Calculated properties

orthorhombic YPtIn2 (Cmcm) | DFT-r2SCAN | imaginary part of the interband dielectric function at 0.5 eV: 37 | imaginary part of the interband dielectric function at 0.75 eV: 28 | imaginary part of the interband dielectric function at 1 eV: 21 | imaginary part of the interband dielectric function at 1.25 eV: 28 | imaginary part of the interband dielectric function at 1.5 eV: 25 | imaginary part of the interband dielectric function at 2 eV: 21
Ti3TaMn2 (P4/mmm) | DFT-r2SCAN | imaginary part of the interband dielectric function at 0.5 eV: 64 | imaginary part of the interband dielectric function at 0.75 eV: 52 | imaginary part of the interband dielectric function at 1 eV: 34 | imaginary part of the interband dielectric function at 1.25 eV: 28 | imaginary part of the interband dielectric function at 1.5 eV: 27 | imaginary part of the interband dielectric function at 2 eV: 21
SrY4Pd5 (P4/mmm) | DFT-r2SCAN | imaginary part of the interband dielectric function at 0.5 eV: 47 | imaginary part of the interband dielectric function at 0.75 eV: 13 | imaginary part of the interband dielectric function at 1 eV: 9.4 | imaginary part of the interband dielectric function at 1.25 eV: 15 | imaginary part of the interband dielectric function at 1.5 eV: 16 | imaginary part of the interband dielectric function at 2 eV: 9.2
tetragonal ScMg2Rh4In (P4/mmm) | DFT-r2SCAN | imaginary part of the interband dielectric function at 0.5 eV: 33 | imaginary part of the interband dielectric function at 0.75 eV: 28 | imaginary part of the interband dielectric function at 1 eV: 28 | imaginary part of the interband dielectric function at 1.25 eV: 25 | imaginary part of the interband dielectric function at 1.5 eV: 20 | imaginary part of the interband dielectric function at 2 eV: 19